SiH2Cl* on Si-terminated tetragonal MoSi2(112) with Br* preadsorbed at 6.5 nm⁻² (lateral cell area: 1.24 nm²) was studied in rev-vdW-DF2 (remark: this method missed its lab check on clean surfaces; the surface itself rearranges; the layer rearranges into a higher form than its reference, and a lower one may exist; an adsorbed state may be short-lived; the layer has a lower arrangement that the search missed), where its adsorption energy difference from the bare surface (positive if weaker) equals 0.81 eV.
Within RPBE//rev-vdW-DF2, WOF4 adsorbate on tetragonal WSi2(112) (Si termination) precovered with CH3 at 4.8 nm⁻² (lateral cell area: 1.24 nm²) (remark: the same calculation in rev-vdW-DF2 missed its lab check on clean surfaces; it binds differently on the clean surface) is found to have an adsorption energy difference from the bare surface (positive if weaker) of 0.06 eV.
SiH3SiH2SiH2 adsorbed on Ni/Si-terminated NiSi(111) precovered with 1.9 ethylcyclopentadienyl groups per square nanometre (lateral cell area: 1.54 nm²) was studied in rev-vdW-DF2 (remark: this method missed its lab check on clean surfaces; the clean surface's cell may differ in width), where its adsorption energy difference from the bare surface (positive if weaker) equals 0.00 eV.
Within optB88-vdW//rev-vdW-DF2, atomic I adsorbed on Rh(111) precovered with 1.9 (EtCp) per nm² (1.57 nm² cell) (remark: the same calculation in rev-vdW-DF2 missed its lab check on clean surfaces; the clean surface's cell may differ in width) is found to have an adsorption energy difference from the bare surface (positive if weaker) of 0.07 eV.
Within r2SCAN+rVV10//rev-vdW-DF2, MoO2F2 on Mo(110) with 14.3 preadsorbed Zn atoms per nm² (lateral cell area: 1.12 nm²) (remark: the same calculation in rev-vdW-DF2 missed its lab check on clean surfaces; it may split as it lands) is found to have an adsorption energy difference from the bare surface (positive if weaker) of 2.87 eV.
Within RPBE//rev-vdW-DF2, atomic I adsorbed on Co/Si-terminated CoSi(100) precovered with 3.2 Me-amd per nm² (1.56 nm² cell, Me-amd: N,N'-dimethylacetamidinate) (remark: the same calculation in rev-vdW-DF2 missed its lab check on clean surfaces; the layer has a lower arrangement that the search missed; the clean surface's cell may differ in width) is found to have an adsorption energy difference from the bare surface (positive if weaker) of 0.70 eV.
Within RPBE//rev-vdW-DF2, HI adsorbed on Si-terminated NbSi2(10-12) precovered with 9.8 Si per nm² (1.53 nm² cell) (remark: the same calculation in rev-vdW-DF2 missed its lab check on clean surfaces; an adsorbed state may be short-lived; it binds differently on the clean surface) is found to have an adsorption energy difference from the bare surface (positive if weaker) of 0.06 eV.
Within r2SCAN+rVV10//rev-vdW-DF2, Ta(CH3)3Cl2 adsorbed on Si-terminated TaSi2(10-12) precovered with 7.9 Cl per nm² (1.53 nm² cell) (remark: the same calculation in rev-vdW-DF2 missed its lab check on clean surfaces; the surface itself rearranges; the layer rearranges into a lower form than its reference; may include a further rebuilding of the surface; it binds differently on the clean surface) is found to have an adsorption energy difference from the bare surface (positive if weaker) of 0.80 eV.